First-principles data

formula & space group & method & remark & enthalpy of mixing ΔH_mix from the P4/mmm end members Hf2IrAl8 and Ti2IrAl8 [meV atom⁻¹] \\
\hline
Hf3TiIr2Al16 & I4mm & TM & doubtful: it includes the strain energy of another functional's geometry & 1.958 \\